{"compound": "Sc₂ZnGe", "space_group": "Fm-3m", "method": "DFT (r2SCAN)", "shear elastic modulus [GPa]": 26, "Young's modulus [GPa]": 71}